Simulation summary

Formula, System, Method, Remark, Atoms-in-molecules (AIM) charge of the reacting Hf atom at the transition state [e], Atoms-in-molecules (AIM) charge of the reacting O atom at the transition state [e], Atoms-in-molecules (AIM) charge of the reacting N atom at the transition state [e], Atoms-in-molecules (AIM) charge of the reacting H atom at the transition state [e]
amorphous HfO2 surface bearing 6.7 OH groups per nm², "reaction OH* + toluidine → C7H8N* + H2O (toluidine = p-toluidine), supercell area of 1.19 nm²", r2SCAN+rVV10, one patch of a glass that a learned potential made, 2.72, -1.26, -1.33, 0.59